C₂H₅KN₃O₄PS in P1̄ / r²SCAN+rVV10 / electron effective mass at 12° from the b axis 2.1 m0 / electron effective mass at 13° from [11̄1] 11 m0 / mn* at 25° to the bc-plane normal 16 m0
C₂₁H₁₅FO₂ in P2₁ / r²SCAN+rVV10 / electron effective mass at 4° from [101̄] 6.8 m0 / electron effective mass at 19° from [101] 10 m0 / b-axis electron effective mass 32 m0
KLa2TaO6 in C2/m / r2SCAN meta-GGA / b-axis electron effective mass 1.2 m0 / mn* at 4° to the bc-plane normal 3.8 m0 / electron effective mass in a direction tilted 4 degrees from the c axis 12 m0
Ac₂MgCrO₆ in P2₁/c / r²SCAN+U / electron effective mass at 26° from the normal to the ab plane 4.3 m0 / electron effective mass at 9° from [101̄] 6.6 m0 / b-axis electron effective mass 21 m0
CaRu(BO₃)₂ in R3̄ / r2SCAN meta-GGA / electron mass m* in the basal (ab) plane 5.0 m0 / electron effective mass along c 27 m0
C8H8N6NiS2 in P21/c / r²SCAN+rVV10 / b-axis electron effective mass 5.2 m0
C₂₀H₁₆N₂O₈ in P1̄ / r²SCAN+rVV10 / electron effective mass at 17° from the b axis 1.9 m0 / mn* at 20° to the bc-plane normal 3.0 m0
K₂PuF₇ in C2/c / r2SCAN meta-GGA / b-axis electron effective mass 12 m0 / me* at 16° from a 48 m0